Calculated properties

1. Pt3Ag (P-6m2): HSE06 hybrid DFT DOS near E_F (about ±0.4 eV) 0.700 states/eV per atom
2. NiBiTe (#31): HSE06 hybrid DFT DOS near E_F (about ±0.4 eV) 0.421 states/eV per atom
3. Ta2PtNiCu2Al2 (#115): SG4 DOS near E_F (about ±0.4 eV) 0.470 states/eV per atom
4. Sr3NiAl3Ge2 (#157), neutral germanium vacancy, 27-atom cell: HSE06 hybrid DFT DOS near E_F (about ±0.4 eV) 0.331 states/eV per atom
5. Mo2Si (#140), neutral interstitial oxygen, 24-atom cell: r2SCAN meta-GGA DOS near E_F (about ±0.4 eV) 0.610 states/eV per atom
6. AuSb (Pnma), (010) surface, 7.6 Å film: HSE06 hybrid DFT DOS near E_F (about ±0.4 eV) 0.351 states/eV per atom
7. Sc4PdNi2Cu (#166): GGA-PBEsol DOS near E_F (about ±0.4 eV) 0.712 states/eV per atom
8. Ba4HfRu3O12 (#166): N12 DOS near E_F (about ±0.4 eV) 0.445 states/eV per atom, spin polarization P close to the Fermi level -26.00 %, maximum site-projected spin moment 0.979 μB
9. In3Te4 (#166), bromine dopant on a tellurium site (3-fold site), 1 in 16: HSE06+D3(BJ) (remark: doubtful) DOS near E_F (about ±0.4 eV) 0.200 states/eV per atom
10. Mg3Sc9O2 (#164), nickel dopant on a magnesium site (site 1 of 2), 1 in 6: HSE12s DOS near E_F (about ±0.4 eV) 0.676 states/eV per atom
11. CaMg2Cu4 (I4/mmm): AM05 DOS near E_F (about ±0.4 eV) 0.386 states/eV per atom
12. W8Ge2GaSi13 (#8), middle pair: HSE06 hybrid DFT DOS near E_F (about ±0.4 eV) 0.163 states/eV per atom
13. Ta2GaC MAX phase (#194): optB88-vdW DOS near E_F (about ±0.4 eV) 0.369 states/eV per atom
14. Nb4AlC3 MAX phase, tin dopant on an aluminum site, 25% Sn: DFT-LDA DOS near E_F (about ±0.4 eV) 0.341 states/eV per atom
15. HfZr4Zn3 (P4/mmm), Nb substituting for Zr (next to 4 Hf, 4 Zn and 4 Zr), 1 in 16: HSE06 hybrid DFT DOS near E_F (about ±0.4 eV) 0.594 states/eV per atom
16. Li5AgCu (Imm2): r2SCAN meta-GGA DOS near E_F (about ±0.4 eV) 0.339 states/eV per atom